Calculated properties

Q: What does GGA-PBEsol give for diffusion of the pair of substitutional O and a vacancy on N sites along the Σ7 (21-30) twin boundary in WC-type TaN (remark: not checked against measurements)?
A: The segregation energy referenced to the identical defect in bulk TaN (negative values favor segregation) is -4.18 eV.